DFT results

## C8H6Te2 (space group P2_1/c, no. 14)
r2SCAN+D4 results
remark: doubtful: the result may have an error that comes from the set-up or the analysis
mean electron effective mass: 3.60 m_e